Calculated properties

Mg3Zr (P4/mmm)
functional: r²SCAN-L
density of states within about 0.4 eV of the Fermi level: 0.603 states/eV per atom

Mg3Zr4(101) slab (I4/mmm), film 9.1 angstroms in thickness
functional: HSEsol
work function: 3.36 eV

MgLaPd4In2(11-20) slab (R-3m), film 6.8 angstroms in thickness
functional: DFT-HSE06
remark: doubtful: it includes the strain energy of another functional's geometry
surface energy: 1.05 J/m²

Ce2Ru2Al (Cmce)
functional: DFT-r2SCAN
energy of formation: -0.53 eV per atom

FeCuAl(100) slab (P4/nmm), film 7.3 angstroms in thickness
functional: DFT-r2SCAN
work function: 3.89 eV

Ti4NbGe3 (I4/mcm)
functional: HISS
density of states within about 0.4 eV of the Fermi level: 0.489 states/eV per atom

thorium nitride chloride(100) slab (P4/nmm), film 12.1 angstroms in thickness
functional: DFT-PBEsol
surface energy: 0.98 J/m²

La3FeAu(010) slab (C2/m), film 3.8 angstroms in thickness
functional: r²SCAN+rVV10
net moment: 0.04 μB per atom

Ta2W3Mo4(11-20) slab (P-3m1), film 4.5 angstroms in thickness
functional: DFT-HSE06
density of states within about 0.2 eV of the Fermi level: 0.569 states/eV per atom

Ge2STe (Pmc2_1)
functional: rSCAN
hole mass (harmonic mean over directions): 1.360 m_e

MgZrSb2 (P-3m1)
functional: DFT-r2SCAN
density of states within about 0.2 eV of the Fermi level: 0.295 states/eV per atom
mean Fermi velocity: 5.555 10⁵ m/s

PtV2Te6, As dopant on a Te site (As_Te) (next to 1 Pt and 2 V) in a sheet, 1 out of 18
functional: DFT-HSE06
substitution energy: 0.82 eV

Hf3ZrC4 (P4/mmm), (110) surface, 9.2 Å film
functional: r²SCAN+rVV10+SOC
computed band gap: 0.00 eV

SrYPb6 (Fm-3m), neutral Sr-on-Y antisite, 32-atom cell
functional: DFT-r2SCAN
mean outward shift of the defect site's first shell of neighbours: 0.078 Å
largest shift of a host atom: 0.078 Å

B2 cobalt monoaluminide (Pm-3m), Mn dopant on an Al site (Mn_Al), 12.5% Mn-doped
functional: DFT-r2SCAN
density of states within about 0.4 eV of the Fermi level: 0.393 states/eV per atom
spin polarisation near the Fermi level: 52.24 %
net spin moment of the cell: 5.252 μB
largest spin moment on one atom: 3.418 μB

211 MAX phase Nb2AlC, Au dopant on an Al site (Au_Al), 1 out of 8
functional: rev-vdW-DF2
density of states within about 0.4 eV of the Fermi level: 0.416 states/eV per atom

InAlAsSb(11-20) slab (P3m1), film 10.8 angstroms in thickness
functional: HISS+SOC
computed band gap: 1.51 eV

MgLaY(100) slab (I4mm), film 5.6 angstroms in thickness
functional: DFT-HSE06
remark: doubtful: it includes the strain energy of another functional's geometry
surface energy: 0.86 J/m²

Zr3SiO8 (I-42m), neutral Zr vacancy (V_Zr) (4-fold site), 24-atom simulation cell, with respect to the elemental phases
functional: DFT-r2SCAN
defect formation energy: 16.82 eV

Ga2Al4AsSb5 (P3m1), neutral Sb vacancy (site 2 of 5), 36-atom cell, from the pure elements
functional: LAK
remark: doubtful: it includes the strain energy of another functional's geometry
defect formation energy: 3.50 eV

Lu5ScZn5Si (Cmm2)
functional: DFT-PBEsol
volume: 19.6 Å³ per atom

SrMg2Cu2Sn2 (R-3m), (11-20) surface, 11.2 Å film
functional: DFT-HSE06
work function: 3.94 eV

HfZrMoIr(110) slab (F-43m), film 6.9 angstroms in thickness
functional: DFT-HSE06
density of states within about 0.2 eV of the Fermi level: 0.874 states/eV per atom

Sc6FeCoAg4 (Amm2)
functional: DFT-r2SCAN
volume: 18.2 Å³ per atom

Co2Pt4Ni3 (C2/m)
functional: DFT-PBEsol
volume: 12.6 Å³ per atom

Bi2InO4F(010) slab (C2/m), film 8.5 angstroms in thickness
functional: r²SCAN+D3(BJ)
surface energy: 1.19 J/m²

Ag3Te(0001) slab (P6_3/mmc), film 9.5 angstroms in thickness
functional: DFT-HSE06
density of states within about 0.2 eV of the Fermi level: 0.215 states/eV per atom

Sn4Ge10SiC (P1)
functional: DFT-r2SCAN
density: 5.421 g/cm³
mean distance to the nearest neighbour: 2.356 Å
lattice constant a: 6.990 Å
lattice constant b: 8.145 Å
lattice constant c: 8.167 Å
mean distance from Si to its 4 nearest neighbours: 2.468 Å

Nb15Rh (Pm-3m), Ta dopant on a Nb site (Ta_Nb) (site 4 of 4), 1 out of 30
functional: DFT-PBEsol
substitution energy: -0.02 eV

HfZrBi (Pnma)
functional: BLYP
density of states within about 0.4 eV of the Fermi level: 0.797 states/eV per atom

Y2IrNi (Amm2)
functional: MACE-MPA-0 (machine-learned potential)
shear modulus (Hill average): 34.04 GPa
Young's modulus (Hill average): 91.03 GPa
Poisson's ratio (Hill average): 0.337
longitudinal speed of sound in a polycrystal: 4.074 km/s
transverse speed of sound in a polycrystal: 2.020 km/s
elastic Debye temperature: 243.4 K

W2MoS4Te2 (Cm), ultrathin sheet, 2 monolayers
functional: HSE12s
computed band gap: 0.80 eV